crystal	case	functional	remark	result
HfO2 on GaAs(110)	O atom (bonded to 4 Hf at 2.15 to 2.33 Å; 1.8 Å into the amorphous HfO2 from the interface) in a stack	r2SCAN ΔSCF on HSE06 geometries	atoms' shifts narrowly missed their lab check; one small model of the interface	E_B − ⟨E_B⟩ for O 1s (average taken inside the amorphous HfO2) 0.04 eV
amorphous HfO2 with 6.7 OH per nm²	reaction Hf(NMe2)4 → HfC8H24N4(H)* (in which the surface's O-H bond parts, with what it took from the surface in brackets; Hf(NMe2)4 = tetrakis(dimethylamido)hafnium) at a full inhibitor layer of butanethiol (bound by BuSH + OH* → C4H9S* + H2O; 3.3 per nm²), less one molecule per cell,, 1.19 nm² cell	rev-vdW-DF2//r2SCAN+rVV10	not checked against measurements; one patch of a glass that a learned potential made	final-state energy with products adsorbed, relative to reactants at infinite separation -1.73 eV
Si32P4O74 model of phosphosilicate glass with one phosphorus atom per eight silicon atoms	one HCl molecule, at one cell's limiting aperture, a ring window of 8 Si, 2 P and 10 O atoms, centered 2.03 Å from the closest atom of the undeformed glass, nearest contact H–O 1.36 Å	r2SCAN+rVV10	the glass is a bond-switching model; for the intact gas, which may also react with the glass	hopping distance for the barrier crossing 4.9 Å; maximum net host-atom displacement Δr_max for the jump 0.8 Å; E_m of that single hop from its higher-energy site (coarser settings) 0.70 eV; E_m of that single hop from its lower-energy site (coarser settings) 1.10 eV
amorphous Ta2O5 between TiN(001) electrodes with 5.2 more O per nm²	O atom (bonded to 3 Ta at 1.98 to 2.18 Å; 4.8 Å into the amorphous Ta2O5 from the electrode's outer plane) in a stack	r2SCAN meta-GGA	one small model of the interface	net atomic charge of O from Bader analysis of the ground state -1.25 e; electron gain Δn at the core-hole site (bands within ~1 eV of E_F) 0.00
polycrystalline bcc Mo interconnect line with a 1 nm nonconducting liner	trench twice as deep as wide, 295 K, diffuse walls, no grain boundaries	LAK + a Boltzmann-Landauer line model	not checked against measurements; some of the line model's inputs missed their lab checks	resistance per unit length for a 12 nm wide trench 491 Ω/μm
gas-phase reaction cyclo[C(CH(CH3)2)CH2CH2C(CH3)CHCH] → cyclo[C(C(CH3)2)CH2CHC(CH3)CHCH] + H2	-	r2SCAN-D4//PBE0-D3(BJ)	not checked against measurements	reaction enthalpy Δ_rH at T = 298 K 97.8 kJ/mol
splitting of chemisorbed HCO into adsorbed CH and an oxygen adatom on Si-terminated MoSi2(112) with the tetragonal structure	-	r2SCAN+rVV10//rev-vdW-DF2	the same calculation in rev-vdW-DF2 missed its lab check	forward activation barrier from the adsorbed reactant 0.94 eV
gaseous TiF4(NCMe)	name: (acetonitrile)tetrafluorotitanium	binary-encounter-Bethe (BEB) theory on Hartree-Fock orbitals with an ωB97M-V threshold	not checked against measurements; Hartree-Fock's electronic state may differ from DFT's	total electron-impact ionization cross section at 15 eV 0.205 Å²; total electron-impact ionization cross section at 20 eV 1.52 Å²; total electron-impact ionization cross section at 30 eV 5.32 Å²; total electron-impact ionization cross section at 50 eV 9.35 Å²; total electron-impact ionization cross section at 70 eV 11.0 Å²; total electron-impact ionization cross section at 100 eV 11.7 Å²
polar o-ZrO2 with 3.12% of the cations replaced by Mg and 1.56% of the O sites left vacant as compensation	ε = -2% (biaxial), (001) film, Zr31MgO63 SQS supercell, uniform P reversal, spacer and polar layers trading places	HSE06 on r2SCAN+rVV10 geometries	not checked against measurements	energy barrier to polarisation reversal, ΔE_b 44.2 meV per formula unit
binding of C2H8N2 to [Cr(H2O)6]³⁺ in water to give [Cr(C2H8N2)(H2O)4]³⁺ and 2 H2O	ligand, in any protonation state: ethylenediamine	ωB97M-V/C-PCM//B3LYP-D4 with no outer waters	the same calculation in ωB97M-V/SMD missed its lab check	log10 of the association constant at 25 °C 22.4
SnH2⁻ + AsH3⁺ ion-pair channel of gas-phase SnH2(AsH3) under electron impact	-	ωB97M-V//ωB97X-D3(BJ)	not checked against measurements	reaction threshold energy from thermochemistry at 0 K 9.03 eV
amorphous SiO2 with an OH coverage of 4.1 nm⁻²	etch step (*O)3Si(OH) + FNO(g) → (*O)3SiF + OH(NO)(g) (FNO replacing OH), Si site with initial Si–O bond lengths of 1.59, 1.61, 1.64 and 1.65 Å, cell area 1.45 nm²	r2SCAN+rVV10	one patch of a glass that a learned potential made; one site of one small amorphous model; the saddle may be that of another motion; the surface is metastable, as it has a lower form	ΔZPE of activation from the adsorbed state 0.02 eV; ZPE(TS) − ZPE(separated reactants) 0.06 eV
HCl adsorbed on amorphous Al2O3 with 7.2 OH per nm²	coverage 0.90 per nm², intact	r2SCAN+rVV10	one small patch, and a learned potential made the glass; the surface is metastable, as it has a lower form; at best metastable, as a reacted form is lower in r2SCAN+rVV10	length of the shortest Cl-H···O H-bond, measured from the adsorbate H atom to the acceptor 1.75 Å; largest Δd(Cl-H) on adsorption 0.044 Å
free-standing 2H-MoTe2 monolayer containing O_Te next to V_Te in the opposite Te sublayer	-	r2SCAN+rVV10	not checked against measurements	formation enthalpy of the neutral defect with respect to O2(g) and Te(s) 0.20 eV
CHC adsorbed on Al/Ir-terminated IrAl(110)	-	rev-vdW-DF2	this method missed its lab check	ΔE_form (ref. CH4(g) and H2(g)) 2.89 eV
gas-phase dissociative electron attachment e⁻ + InMe2 → InMe⁻ + CH3	-	PBE0-D3(BJ)//ωB97X-D3(BJ)	not checked against measurements	reaction threshold energy from thermochemistry at 0 K 0.90 eV